{"compound": "La3Ag", "space_group": "P4/mmm", "method": "DFT (LDA)", "remark": "doubtful: it includes the strain energy of another functional's geometry", "formation enthalpy [eV atom⁻¹]": -0.1}
{"compound": "orthorhombic B₄PAs₂Sb", "space_group": "Pmm2, No. 25", "method": "PET-MAD-S 1.6 (machine-learned potential)", "formation enthalpy [eV atom⁻¹]": 0.0}
{"compound": "In2GaB6", "space_group": "R-3m", "method": "DFT-r2SCAN", "formation enthalpy [eV atom⁻¹]": 0.5}
{"compound": "hexagonal Ta₂Al", "space_group": "P6₃/mmc, No. 194", "method": "LAK", "formation enthalpy [eV atom⁻¹]": -0.2, "observed": "Ta2Al (P42/mnm): formation enthalpy -34.2 kJ/mol (298 K, Knudsen effusion mass spectrometry)"}
{"compound": "monoclinic MgHg₂ZnSeTe₃", "space_group": "Cm, No. 8", "method": "PET-OMat-S (machine-learned potential)", "formation enthalpy [eV atom⁻¹]": -0.4}
{"compound": "trigonal RuNiCu", "space_group": "P3m1, No. 156", "method": "optB88-vdW", "formation enthalpy [eV atom⁻¹]": 0.2}
{"compound": "triclinic GaPSSe₃", "space_group": "P1, No. 1", "method": "DFT-r2SCAN", "formation enthalpy [eV atom⁻¹]": -0.4}
{"compound": "trigonal SnGe₄Si", "space_group": "P3m1, No. 156", "method": "DFT-HSE06", "remark": "doubtful: it includes the strain energy of another functional's geometry", "formation enthalpy [eV atom⁻¹]": 0.1}
{"compound": "tetragonal Pt₂CdCu", "space_group": "P4/mmm, No. 123", "method": "MACE-MPA-0 (machine-learned potential)", "formation enthalpy [eV atom⁻¹]": -0.2}
{"compound": "trigonal Mo₄Si₂CN", "space_group": "P-3m1, No. 164", "method": "optB86b-vdW", "formation enthalpy [eV atom⁻¹]": -0.2}
{"compound": "tetragonal Zn₂CdAl₂", "space_group": "I4/mmm, No. 139", "method": "DFT-HSE06", "formation enthalpy [eV atom⁻¹]": 0.1}
{"compound": "hexagonal Ni₃InSn₂", "space_group": "P6/mmm, No. 191", "method": "DFT-PBEsol", "formation enthalpy [eV atom⁻¹]": -0.3}
{"compound": "cubic CaYPdAg", "space_group": "F-43m, No. 216", "method": "MACE-MPA-0 (machine-learned potential)", "formation enthalpy [eV atom⁻¹]": -0.5}
{"compound": "HRhO2", "space_group": "Pmn21", "method": "DFT-PBEsol", "remark": "doubtful: it includes the strain energy of another functional's geometry", "formation enthalpy [eV atom⁻¹]": -0.8}
{"compound": "cubic Y₃MgPt₄Sb₄", "space_group": "P-43m, No. 215", "method": "TPSS", "remark": "doubtful: it includes the strain energy of another functional's geometry", "formation enthalpy [eV atom⁻¹]": -1.0}
{"compound": "Ga6N2P2SbAs", "space_group": "P1", "method": "DFT-PBEsol", "formation enthalpy [eV atom⁻¹]": -0.2}
{"compound": "tetragonal YScGa₂N₄", "space_group": "P4/mmm, No. 123", "method": "PET-OMat-S (machine-learned potential)", "formation enthalpy [eV atom⁻¹]": -0.8}
{"compound": "SrNbO3", "space_group": "R-3c", "method": "DFT-HSE06", "remark": "doubtful: it includes the strain energy of another functional's geometry", "formation enthalpy [eV atom⁻¹]": -2.9}
{"compound": "cubic AgCdIrH₆", "space_group": "F-43m, No. 216", "method": "DFT-PBEsol", "formation enthalpy [eV atom⁻¹]": 0.0}
{"compound": "cubic SrCaCu₂", "space_group": "Fm-3m, No. 225", "method": "DFT (LDA)", "formation enthalpy [eV atom⁻¹]": 0.0}
{"compound": "Hf3Zn2Sn", "space_group": "P4/mmm", "method": "DFT (LDA)", "formation enthalpy [eV atom⁻¹]": -0.2}
{"compound": "rhombohedral In₅Al₂P₇", "space_group": "R3m, No. 160", "method": "DFT-r2SCAN", "formation enthalpy [eV atom⁻¹]": -0.5}
{"compound": "rhombohedral Na₄BaSb₂", "space_group": "R-3m, No. 166", "method": "PET-OMat-S+D3(BJ) (machine-learned potential)", "formation enthalpy [eV atom⁻¹]": -0.6}
{"compound": "monoclinic In₄AlSb₃P₂", "space_group": "Cm, No. 8", "method": "DFT-PBEsol", "formation enthalpy [eV atom⁻¹]": -0.1}
{"compound": "Mg6S2Te3Se", "space_group": "Cm", "method": "DFT-r2SCAN", "formation enthalpy [eV atom⁻¹]": -1.3}
{"compound": "B8P5Sb3", "space_group": "Pm", "method": "r²SCAN+SOC", "remark": "doubtful: it includes the strain energy of another functional's geometry", "formation enthalpy [eV atom⁻¹]": 0.0}
{"compound": "orthorhombic Li₃Ti₃Ir₃Sn₂Si", "space_group": "Imm2, No. 44", "method": "DFT-r2SCAN", "formation enthalpy [eV atom⁻¹]": -0.8}
{"compound": "orthorhombic BaSrIn₂N₂", "space_group": "Imma, No. 74", "method": "rev-vdW-DF2", "formation enthalpy [eV atom⁻¹]": -0.5}
{"compound": "BaSr2Ti3O9", "space_group": "P4/mmm", "method": "mBEEF", "remark": "doubtful: it includes the strain energy of another functional's geometry", "formation enthalpy [eV atom⁻¹]": -3.4}
{"compound": "tetragonal PdAu₂Zn", "space_group": "I-4m2, No. 119", "method": "WC", "remark": "doubtful: it includes the strain energy of another functional's geometry", "formation enthalpy [eV atom⁻¹]": -0.3}
{"compound": "monoclinic NaAuBaSe₂", "space_group": "P2/c, No. 13", "method": "MACE-MPA-0 (machine-learned potential)", "formation enthalpy [eV atom⁻¹]": -1.2}
{"compound": "Al2SiO", "space_group": "I-42d", "method": "DFT-HSE06", "remark": "doubtful: it includes the strain energy of another functional's geometry", "formation enthalpy [eV atom⁻¹]": -0.9}